## CSi7 in Pmm2
HSE06 results
volume per atom: 17.2 Å3/atom